Simulation summary

We ran r²SCAN with half a core hole on an O atom (neighbours Ga at 1.84 Å (which has 4 O), Ga at 1.84 Å (4 O), In at 2.26 Å (6 O)) in amorphous In-Ga oxide (In:Ga = 1:5) (defect-free, quenched sample 3, 1 eV broadening, energy scale calibrated to ZnO's measured peak) (remark: such values missed their lab check; a learned potential made the glass) and found that its leading-edge position of the O K-edge XAS at σ_abs = 0.25 Mb is 532.64 eV, its centroid energy of the O K-edge absorption spectrum between 528 and 548 eV is 538.78 eV, its photon energy of the 1st of 2 absorption maxima at the oxygen K edge is 534.7 eV and its hν at the 2nd of 2 O K-edge absorption maxima is 539.3 eV.
When an O atom (of a hydroxyl; neighbours Ga at 2.01 Å (which has 5 O), Zn at 2.14 Å (4 O), In at 2.33 Å (6 O); H at 0.985 Å; 0.98 Å from the defect) at interstitial H (charge +1; as a hydroxyl; nearest metals Ga at 2.5 Å, Zn at 2.7 Å, In at 2.8 Å, Ga at 3.4 Å and Ga at 3.4 Å) in amorphous oxide with a metal composition of In:Ga:Zn = 1:3:2 (broadened by 1 eV, energy scale aligned to the experimental peak of ZnO) is calculated with r²SCAN with a full core hole (remark: such values missed their lab check; a learned potential made the glass), the leading-edge position of the O K-edge XAS at σ_abs = 0.25 Mb is 533.80 eV, the centroid energy of the O K-edge absorption spectrum between 528 and 548 eV is 539.14 eV, the photon energy of the 1st of 3 absorption maxima at the oxygen K edge is 536.1 eV, the hν at the 2nd of 3 O K-edge absorption maxima is 537.4 eV and the energy of the 3rd of 3 absorption maxima at the oxygen K edge is 542.8 eV.